{"formula": "monoclinic P21/c Hf0.5Zr0.5O2 co-doped with Ge (3.12%) and Ti (3.12%) on the cation sublattice", "case": "zero external stress, random alloy modelled by one Hf15Zr15GeTiO64 SQS", "xc": "hybrid DFT (HSE06)", "remark": "not checked against measurements", "calculated band gap (counting any defect levels) [eV]": 4.8}
{"formula": "H_i defect in amorphous In-Ga-Zn oxide, cation ratio In:Ga:Zn = 5:1:3", "case": "independent structural model 1 with 168 atoms", "xc": "HSE06 + transition-state theory with r²SCAN prefactors", "remark": "a learned potential made the glass; the activation energy is too high, to judge by measurements", "activation energy of the defect's diffusivity (charge +1, 100 to 400 °C) [eV]": 1.15, "log10 of the diffusivity's Arrhenius prefactor in cm²/s (charge +1, 100 to 400 °C)": -1.5}
{"formula": "monoclinic HfO2", "sg": "P21/c", "case": "interstitial Co, net spin 1 μB at charge -2 and 0 μB at charge -3", "xc": "HISS", "remark": "one charge is never the lowest (negative U); may be a broken-symmetry spin state", "mass-weighted displacement ΔQ between the charge states (-2/-3) [amu^½ Å]": 2.91, "largest displacement of an atom between the charge states (-2/-3) [Å]": 0.15}
{"formula": "silicon–carbon bond scission by the OH⁻ ion in water for SiC or SiCO modeled as the cluster SiF3-CH2SiH3", "case": "extra explicit waters: 3, etchant: 1 M, mechanism: associative", "xc": "ωB97M-V/SMD//B3LYP-D4", "remark": "this method missed its lab check", "Gibbs energy barrier at 25 °C (largest rise from the reactants or any minimum reached first) [kJ/mol]": 137.6, "log10 of the Eyring rate per bond in s⁻¹ (25 °C, 1 mol/L of etchant)": -11.3, "log10 of the second-order Eyring rate constant per bond in L mol⁻¹ s⁻¹ (25 °C, dilute limit)": -1.3}
{"formula": "α-cristobalite SiO2(101) with 4.9 single silanols per nm²", "case": "aniline adsorbed, 1.63 nm² cell", "xc": "r²SCAN+rVV10", "shortest distance from the molecule's N to the surface's H [Å]": 1.89, "shortest distance from the molecule's H to the surface's O [Å]": 2.09, "net Bader charge of the adsorbed molecule [e]": 0.07}
{"formula": "c-In2O3", "case": "substitutional bismuth impurity at the indium site (BiIn), indium site having 6 oxygen neighbours, mean distance 2.19 Å, excess of spin-up over spin-down worth 0 μB at charge +2 and 1 μB at charge +1, charge +2 relaxed to a metastable form", "xc": "DFT (r2SCAN)", "remark": "this method missed its lab check", "transition level above valence band (+2/+1) [eV]": 0.93, "transition level below conduction band (+2/+1) [eV]": 0.73}
{"formula": "Si–O bond cleavage in Si(OH)3-OTi(OH)3 (titanium silicate cluster model) by HF2⁻ in aqueous solution", "case": "extra explicit waters: 3, etchant: 1 M, mechanism: associative", "xc": "LC-ωPBE-D3(BJ)/SMD//B3LYP-D4", "remark": "this method missed its lab check; the change with temperature is unreliable; the metal has fewer neighbors than in many solids, so may react far more easily than its film; the metal may hold too few waters; forms with a further bridge, which can be much lower, were left out", "log10 of the Eyring rate per bond in s⁻¹ (80 °C, 1 mol/L of etchant)": 3.3}
{"formula": "zircon-type HfSiO4", "case": "substitutional phosphorus impurity at the silicon site (PSi), charge 0, spin 1/2, about C2 symmetry, nucleus: O with 1 Si at 1.63 Å and 2 Hf at 2.12 to 2.26 Å, 3.31 Å from the atom with the most spin, mean of 2 alike", "xc": "DD-PBE0 on HSE06 geometries", "remark": "this charge is never the stable one", "isotropic ¹⁷O hyperfine coupling a [MHz]": -6.70, "axial ¹⁷O hyperfine coupling b (A∥ = a + 2b) [MHz]": -1.00, "quadrupole coupling eQVzz/h of ¹⁷O [MHz]": -2.71, "net spin on the atom (in its Voronoi cell) [electrons]": 0.015}
{"formula": "gas-phase ion-pair process e⁻ + SeH(NCO) → SeH⁺ + NCO⁻ + e⁻", "xc": "PBE0-D3(BJ)//ωB97X-D3(BJ)", "remark": "not checked against measurements", "thermochemical threshold energy at 0 K [eV]": 8.89}
{"formula": "β-Si3N4", "case": "platinum interstitial (Pt_i)", "xc": "r²SCAN with HSE06 band edges", "remark": "a lower state may be missing; such peaks were too low in GaN", "emission peak if radiative (electron capture at charge +1) [eV]": 2.48}
{"formula": "wurtzite AlN alloyed with Mg and Ta at 16.7% and 8.33% of the cation sites, respectively", "case": "(0001) film, εxx = εyy = -3%, single SQS cell (Al36Mg8Ta4N48)", "xc": "DFT (LDA)", "remark": "not checked against measurements", "lattice constant a [Å]": 3.068, "lattice constant c [Å]": 5.104}
{"formula": "α-Al2O3", "sg": "R-3c", "case": "N on O's site next to N on O's site, charge 0, C1 symmetry", "xc": "PBEsol at r²SCAN's lattice", "bond length N-N (at the defect) [Å]": 1.666}
{"formula": "bare a-InGaZnO4", "case": "surface Zn atom (bonded to 3 O, and to Cl of the adsorbate; 1.7 Å below the adsorbate-free surface's top heavy atom) beside intact adsorbed SiMe3Cl, at a coverage of 0.86/nm²", "xc": "HSE06 ΔSCF on r²SCAN+rVV10 geometries", "remark": "its lab check passed, but had no case like this; one small patch, and a learned potential made the glass; its calibration, in a metal, may not carry over; at best metastable, as a reacted form is lower", "core-level Zn 2p3/2 binding energy (from the vacuum level of the adsorbate-free surface, calibrated to one measured line) [eV]": 1027.80}
{"formula": "reaction in which HO2⁻ in water oxidizes the silicon–silicon bond of the Si model cluster SiH(SiH3)2-SiH3", "case": "3 more waters included explicitly, 1 mol dm⁻³ etchant, oxidation proceeds stepwise", "xc": "ωB97M-V/C-PCM//B3LYP-D4", "remark": "this method missed its lab check; the change with temperature is unreliable", "log10 of the Eyring rate per bond in s⁻¹ (80 °C, 1 mol/L of etchant)": 6.5}
{"formula": "t-ZrO2:Lu (P42/nmc) with 6.25% Lu on the cation sublattice and 1.56% charge-compensating V_O on the O sublattice", "case": "epitaxial constraint: polar phase (001), biaxial strain 0%, orientation of lowest energy for this phase, 1 SQS, Zr30Lu2O63", "xc": "r²SCAN+rVV10", "density [g/cm³]": 6.248, "effective polar phonon frequency [cm-1]": 212}
{"formula": "dissociation of adsorbed HCO into adsorbed CH and O on Ir(111)", "xc": "harmonic transition-state theory on rev-vdW-DF2", "remark": "this method missed its lab check on barriers", "log10 of the forward rate constant in s⁻¹ (200 °C)": -1.8, "log10 of the forward rate constant in s⁻¹ (300 °C)": 0.7, "log10 of the forward rate constant in s⁻¹ (400 °C)": 2.5, "log10 of the backward rate constant in s⁻¹ (300 °C, per site at unit coverages)": -1.7}
{"formula": "gas-phase dissociative ionization e⁻ + TaEtCl → TaCl⁺ + C2H5 + 2 e⁻", "xc": "B2GP-PLYP-D3(BJ)//ωB97X-D3(BJ)", "remark": "not checked against measurements; a ground state's spin is unsure", "thermochemical threshold energy at 0 K [eV]": 10.69}
{"formula": "Cu in place of one Al atom 5.3 Å below the Al-terminated Al3Ta(110) surface", "xc": "RPBE on rescaled rev-vdW-DF2 geometries", "remark": "the same calculation in rev-vdW-DF2 missed its lab check on pure metals", "substitution energy (Cu taken from solid Cu, Al returned to solid Al) [eV]": 0.47}
{"formula": "Sr–Pb pair (neutral atoms, isolated)", "case": "head-on approach along the lowest potential curve found, at the stated c.m. energy", "xc": "scalar-relativistic MP2", "remark": "not checked against measurements; lacks spin-orbit coupling, which matters here", "distance of closest approach (at 1 eV) [Å]": 2.465, "distance of closest approach (at 3 eV) [Å]": 2.255, "distance of closest approach (at 10 eV) [Å]": 1.911, "distance of closest approach (at 30 eV) [Å]": 1.596, "distance of closest approach (at 100 eV) [Å]": 1.262}
{"formula": "gaseous Mo(CO)2(NH3)", "case": "name: amminedicarbonylmolybdenum", "xc": "binary-encounter-Bethe (BEB) theory on Hartree-Fock orbitals with an ωB97M-V threshold", "remark": "not checked against measurements; Hartree-Fock's electronic state may differ from DFT's; a ground state's spin is unsure", "total electron-impact ionization cross section at 8 eV [Å²]": 0.942, "total electron-impact ionization cross section at 10 eV [Å²]": 2.44, "total electron-impact ionization cross section at 12 eV [Å²]": 3.70, "total electron-impact ionization cross section at 15 eV [Å²]": 5.20, "total electron-impact ionization cross section at 20 eV [Å²]": 8.15, "total electron-impact ionization cross section at 30 eV [Å²]": 12.5}
{"formula": "O segregant at the N-terminated Cu(111)/TiN(111) coincidence interface", "case": "solute coverage 1 atom per 0.66 nm², 4:3 coincidence cell, 30° rotation, TiN strained -2.4% and -2.4%", "xc": "DFT (r2SCAN)", "remark": "not checked against measurements; an idealized interface, with no sites tried inside the TiN", "free-surface segregation energy from an interstitial site in bulk Cu (negative if bound) (solute on the TiN fracture surface) [eV]": -0.78}
{"formula": "O⁻ + WBr2⁺ ion-pair channel of gas-phase WOBr2 under electron impact", "xc": "CCSD(T)//ωB97X-D3(BJ)", "remark": "not checked against measurements; some of this molecule's thresholds have a large triples correction; a ground state's spin is unsure", "thermochemical threshold energy at 0 K [eV]": 14.15}
{"formula": "formation of Si* and Me-amd* from SiN(C(CH3)(NCH3))(CH3)* on the (10-11) facet of Ru", "case": "Me-amd: N,N'-dimethylacetamidinate", "xc": "harmonic transition-state theory on optB88-vdW//rev-vdW-DF2", "remark": "the same calculation in rev-vdW-DF2 missed its lab check on barriers", "log10 of the forward rate constant in s⁻¹ (200 °C)": 7.0, "log10 of the forward rate constant in s⁻¹ (300 °C)": 8.3, "log10 of the forward rate constant in s⁻¹ (400 °C)": 9.1, "log10 of the backward rate constant in s⁻¹ (300 °C, per site at unit coverages)": 4.6}
{"formula": "gaseous WOBr2", "case": "name: dibromooxotungsten", "xc": "B2GP-PLYP-D3(BJ)//ωB97X-D3(BJ)", "remark": "not checked against measurements", "anion vertical detachment energy [eV]": 2.06}